Within r²SCAN, Cl substituting for Al at the coincidence interface of RuAl(110) with Ta-terminated WC-type TaN(0001) (solute on the most open Al site, one per 1.51 nm², 6:10 cell match, 24.7° rotation, TaN strain 1.6% and -0.5%) (remark: not checked against measurements; an idealized interface, with no sites tried inside the TaN) is found to have a segregation energy relative to a substitutional site in bulk RuAl (negative = favorable segregation) of -0.58 eV.
RuAl (CsCl prototype), Σ5 (310)[001] symmetric tilt GB, Ta on Al site (solute replacing Al at 3.2 Å from the GB plane, coverage of 1 atom per 0.84 nm²) was studied in r²SCAN (remark: not checked against measurements), where its segregation energy relative to a substitutional site in bulk RuAl (negative = favorable segregation) equals 0.32 eV.